Calculated properties

When Hg2Zn2S3Te in P3m1 (on the lattice of Cd2Zn2S3Te) is calculated with DFT (PBE), the mean nearest-neighbor separation is 2.485 Å and the mean bond length between the Hg site and its 4 nearest neighbours is 2.640 Å.